First-principles data

TlBi3O4I2 [Amm2]
functional: r2SCAN
crystallographic density Dx: 8.18 g/cc
signed distance to the hull of all other phases (positive above): 34 meV per atom
cohesive energy per atom: 3.39 eV/atom

CrP2 [I4/mcm], without spin polarization
functional: r2SCAN
crystallographic density Dx: 5.02 g/cc
cohesive energy per atom: 3.52 eV/atom
density of states at the Fermi level: 0.723 per eV per atom

MgAlBO4 [Pnma]
functional: r²SCAN+rVV10
crystallographic density Dx: 3.48 g/cc
signed distance to the hull of all other phases (positive above): -16 meV per atom
cohesive energy per atom: 6.40 eV/atom
lab value: density 3.48 g/cm³ (sinhalite, single crystal)

Ba6Pb2Bi [I4mm]
functional: PBEsol
crystallographic density Dx: 5.93 g/cc
density of states at the Fermi level: 0.51 per eV per atom